DFT results

crystal & system & method & remark & EB(Hf 4f7/2) (adsorbate-free surface E_vac = 0, calibrated to one experimental line) [eV] \\
\hline
bare monoclinic HfO2(-111) & surface Hf atom (bonded to 6 O, and to F of the adsorbate; 0.9 Å below the adsorbate-free surface's top heavy atom) beside intact adsorbed ClF3, coverage 0.76 per nm² & r2SCAN ΔSCF on r2SCAN+rVV10 geometries & its lab check passed, but had no case like this; its calibration, in a metal, may not carry over; at best metastable, as a reacted form is lower; less sure for a transition metal in a compound & 21.53 \\